Calculated properties

Compound; Symmetry; Case; Functional; Reorganisation energy λ for electron capture by a centre of charge 0 [eV]; Average phonon energy ⟨ħω⟩ for electron trapping at a defect of charge 0 [meV]
MgSO4·H2O; C2/c; V_H center; r2SCAN with HSE06 band edges; 1.58; 79